First-principles data

(11-20) CsLaTe2 surface [R3m, rhombohedral], thickness t = 7.0 Å / SevenNet-0 (machine-learned potential) / specific surface energy: 0.38 J/m²
HfMnIrRh [F-43m, cubic] / PBEsol / unit-cell edge length a: 6.262 Å / crystal density: 14.29 g/cc / avg. NN distance rNN: 2.712 Å / separation of the closest pair of atoms: 2.712 Å
(11-20) Pd2Ni2AgIn5 surface [P3m1, trigonal], thickness t = 6.6 Å / PBEsol / specific surface energy: 1.07 J/m²
(010) K2W2O7 surface [P21/c, monoclinic], thickness t = 6.9 Å / r2SCAN / specific surface energy: 0.21 J/m²
Hf2ZrTiPd4Ge8 [I4mm, tetragonal] / r2SCAN+SOC / computed band-gap energy: 0.00 eV
(010) MgLu2TiO6 surface [P21/c, monoclinic], thickness t = 8.3 Å / r2SCAN / E_vac − E_CBM: 2.74 eV
Cd3HgZn4Te8 [R3m, rhombohedral], vanadium replacing Zn (site 2 of 4), 1 of 12 replaced / r2SCAN / substitutional energy: 0.76 eV
TiCoNiZn [F-43m], Pt substituting for Co, 1 in 8 / WC / near-Fermi-level density of states (DOS, window half-width ≈ 0.4 eV): 0.771 states/eV per atom
ZrGeSeTe3 [Cmc21, orthorhombic] / PET-MAD-S 1.6+D3(BJ) (machine-learned potential) / incompressibility: 23 GPa
Ca5Ir3O12 [P-62m, hexagonal], Fe replacing Ir, 1 of 6 replaced / r2SCAN (remark: doubtful: the cells may be in different spin or electronic states, so their differences needn't come from the stated change) / substitutional energy: -2.47 eV
Y3In3Ga2N8 [Pm, monoclinic], neutral Ga vacancy (site 2 of 2), simulation box of 32 atoms / r2SCAN / computed maximum gap around the Fermi energy: 0.689 eV / computed occupied-unoccupied gap: 0.689 eV
(100) RuWO5 surface [Pmma, orthorhombic], thickness t = 3.8 Å / rev-vdW-DF2 (remark: doubtful: it includes the strain energy of another functional's geometry) / specific surface energy: 0.77 J/m²
MoNiB2, (001) thin film, thickness t ≈ 13 Å (ordered-cell indices), Ir substitution at the outermost Ni sites / HSE06 / computed band-gap energy: 0.00 eV
(101) BaLa2O2 surface [I4/mmm, tetragonal], thickness t = 12.2 Å / r2SCAN / work function Φ: 2.27 eV
V3RuRh4 [Amm2, orthorhombic], Mn replacing vanadium (site 1 of 3), 1 of 12 replaced / r2SCAN / spin polarization near EF: 5.22 % / maximum local spin moment: 3.632 μ_B
(010) CuGa2AsSe2 surface [Cmc21, orthorhombic], thickness t = 3.4 Å / PBEsol / ionization potential (IP): 5.10 eV
Ta3NbMn2 [P4/mmm], (101) surface, 11.7 Å film / HSE06 / work function Φ: 3.98 eV
HfZr3SeTe7 [Pm], Bi substituting for Te (site 5 of 7), 1 in 14 / rVV10 / near-Fermi-level density of states (DOS, window half-width ≈ 0.4 eV): 0.364 states/eV per atom
MgAl2Se4 [I-4, tetragonal], neutral Al vacancy (site 1 of 2), simulation box of 35 atoms / PBEsol / net magnetic moment of the simulation cell (spin only): 1 μ_B / maximum local spin moment: 0.257 μ_B
(10-11) PtCu6 surface [R-3, rhombohedral], thickness t = 12.9 Å / r2SCAN+SOC (remark: doubtful: it includes the strain energy of another functional's geometry) / specific surface energy: 1.82 J/m²
NiRhCo8Pt [Cm, monoclinic] / MACE-MPA-0 (machine-learned potential) / polycrystalline shear wave velocity: 3.226 km s⁻¹ / elastic-constant Debye temperature TD: 469.6 K
InGaPAs [Pmm2, orthorhombic], S replacing P (next to 2 Ga and 2 In), 1 of 8 replaced / rMS-RPBEl (remark: doubtful: it includes the strain energy of another functional's geometry) / substitutional energy: 0.39 eV
Al2BiSbO8 [Cmmm, orthorhombic] / MACE-MPA-0 (machine-learned potential) / softest optical mode frequency at q = 0 (negative if unstable): 101.6 1/cm
BaAu2GeS2Se2 [P21212] / MACE-MPA-0 (machine-learned potential) / formation enthalpy: -0.72 eV atom⁻¹